DFT results

Task: estimate the r2SCAN+rVV10 result for MoF6 adsorbed on hydroxylated m-HfO2(001), 7.6 bridging OH nm⁻² (molecular adsorption, coverage 0.95 nm⁻²) (remark: at best metastable, as a reacted form is lower in r2SCAN+rVV10).
Answer: net Bader charge on the adsorbate -0.47 e and vacuum level shift on adsorption 0.97 eV

Q: What does LAK on r2SCAN geometries give for c-BN:C (F-43m) with C_N on 1.56% of N sites, 1.3×10²¹ cm⁻³ (periodically repeated neutral impurity with 3m point symmetry, at the pure host's r2SCAN lattice constants, SOC not included) (remark: not checked against measurements; another form is close in energy, and other methods may prefer it)?
A: The calculated mean energy of the minority-spin impurity band in the gap (above the valence band edge) is 0.58 eV, the calculated bottom of the minority-spin impurity band in the gap (above the valence band edge) is 0.30 eV, the calculated top of the minority-spin impurity band in the gap (above the valence band edge) is 0.82 eV, the filling of the minority-spin impurity band in the gap is 0.0 %, the share on C of the minority-spin impurity band in the gap is 25 % and the share on C's neighbors of the minority-spin impurity band in the gap is 20 %.

Task: estimate the optB88-vdW//rev-vdW-DF2 result for the reaction SiH3CH3* → CH3* + SiH3* on Ru/Si-terminated CsCl-type RuSi(110) precovered with 13.4 O per nm² (supercell area of 0.97 nm²) (remark: the same calculation in rev-vdW-DF2 missed its lab check on clean surfaces' barriers; the surface itself rearranges; the layer rearranges into a lower form than its reference; it may split as it lands; the layer has a lower arrangement that the search missed; counts from the reactant's rearranged layer; the top may be too high, as its layer is in a higher form than the reactant's; may include a further rebuilding of the surface).
Answer: activation barrier from the adsorbed reactant 3.89 eV

Q: What does HSE give for Pt on Zr's site in monoclinic ZrO2 (P21/c) (charge +2, spin 1, about C1 symmetry, nucleus: O with 1 Pt at 1.95 Å and 3 Zr at 2.27 to 2.65 Å, 3.02 Å from the atom with the most spin) (remark: a lower, rearranged state exists)?
A: The net p spin on the atom (in its PAW sphere) is 0.230 electrons.

Task: estimate the GGA-PBEsol result for the band of the W-O stretch of O bonded to Hf and three W (mixed with the Hf-O stretch of O bonded to Hf and three W; Hf-O stretch of O bonded to Hf and two W; the highest in wavenumber of 3 such; one mode per cell) at the reacting site after the step HfCl4 → HfCl3* + Cl* on W(110) with O occupying threefold hollows at half-monolayer coverage, (2×1) (1.1 nm² surface cell) (remark: not checked against measurements; the product may have lower forms).
Answer: infrared intensity (per cell, field normal to the surface) 0.4 km/mol

Q: What does r2SCAN+rVV10 give for the reaction Zr-O + HBr → Zr-Br + H-O of one molecule with one Zr-O bond in amorphous Zr2Al2O7 network (single typical site, bond length 2.19 Å, first shell of target Zr: 7 O, of leaving O: 1 Al and 3 Zr, angles to the bond at O: 101°, 105°, 114°) (remark: a learned potential made the glass; other bonds change too)?
A: The zero-point correction to the energy of the molecule beside the bond before it reacts (relative to the free gas and the empty glass) is 0.11 eV.

Q: What does r2SCAN-D4//ωB97X-D3(BJ) give for the exchange reaction TaH2F3(g) + BH3(g) → TaH3F2(g) + BH2F(g) (remark: not checked against measurements)?
A: The reaction enthalpy at 298 K is 29.8 kJ/mol.

Task: estimate the r2SCAN+rVV10 result for a gain peak (mostly the Si-H stretch of SiH bonded to three Si) in the infrared difference spectrum (after less before, reacting groups only, field normal to the surface, 20 cm-1 line width) of the step SiH2Cl2(g) → SiHCl2* + H* (at the two atoms of one dimer (bare Si and bare Si)) on clean Si(001)-2×1 (2.4 nm² cell) (remark: not checked against measurements; the product may have lower forms).
Answer: infrared intensity gained (per cell, as that of one line of the same height) 8.5 km/mol